Ag (R-3m, no. 166); SCAN; electronic DOS in a window of about ±0.2 eV centered on the Fermi energy: 0.268 states/eV per atom; total-energy difference E − E_P63/mmc: 0.51 meV per atom
CoPd3GeSi3 (Pm), +2% biaxial strain in the (001) plane; DFT (LDA); electronic DOS in a window of about ±0.2 eV centered on the Fermi energy: 0.282 states/eV per atom; strain energy: 8.305 meV per atom; average in-plane normal stress (+ tensile, − compressive): 4.765 GPa
Ba2SrSi6 (P-3m1), +0.75% biaxial strain in the (10-10) plane; DFT-PBEsol; electronic DOS in a window of about ±0.2 eV centered on the Fermi energy: 0.302 states/eV per atom; strain energy: 0.727 meV per atom; average in-plane normal stress (+ tensile, − compressive): 0.712 GPa
HfMo (P-6m2, no. 187), in the HfV lattice; PW91; electronic DOS in a window of about ±0.2 eV centered on the Fermi energy: 1.262 states/eV per atom; mean carrier speed at the Fermi energy: 3.390 10⁵ m/s
PdNi<sub>6</sub> (Immm, no. 71); DFT-PBE; electronic DOS in a window of about ±0.2 eV centered on the Fermi energy: 1.576 states/eV per atom; spin polarization near E<sub>F</sub>: -79.57 %; maximum local spin moment: 0.714 μ_B
CsCl-type PdIn; DFT-PBE; electronic DOS in a window of about ±0.2 eV centered on the Fermi energy: 0.383 states/eV per atom; mean carrier speed at the Fermi energy: 9.518 10⁵ m/s
W<sub>2</sub>C (P-31m, no. 162), under biaxial strain of +3% in the (0001) plane; DFT (LDA); electronic DOS in a window of about ±0.2 eV centered on the Fermi energy: 0.625 states/eV per atom
L10 TiGa (P4/mmm); DFT-PBE; electronic DOS in a window of about ±0.2 eV centered on the Fermi energy: 0.730 states/eV per atom; mean carrier speed at the Fermi energy: 4.148 10⁵ m/s; polarization-averaged intraband plasma energy: 4.856 eV; basal-plane Drude plasma energy ħω_p: 5.149 eV; free-carrier plasma energy in the c direction: 4.210 eV; mean ρ<sub>0</sub> × λ over crystal directions: 9.643 10⁻¹⁶ Ω m²